DFT results

[r²SCAN] hexagonal GeN3Ti4 [P63/mmc], partner: Al(111), face: (0 0 1): work of adhesion to Al(111) by r2SCAN = 4.12 J/m²
[r²SCAN] 6R-CaSi2 [R-3m]: work of adhesion to Al(111) by r2SCAN = 0.98 J/m², energy of the interface with Al(111) by r2SCAN = 0.79 J/m², wetting ratio with Al(111) by r2SCAN = 0.52